Simulation summary

| formula | case | functional | remark | anisotropic component (A∥ − A_iso)/2 of the ⁹¹Zr hyperfine tensor [MHz] |
|---|---|---|---|---|
| m-ZrO₂ | (Vac_O–Mg_Zr) defect complex, charge +1, spin 1/2, on the O site with 3 Zr at a mean 2.09 Å, about C1 symmetry, nucleus: Zr with 7 O at 2.03 to 2.27 Å, 2.21 Å from the atom with the most spin | PBEsol on HSE06 geometries | this charge is never the stable one; the isotropic part lacks core polarization | 0.19 |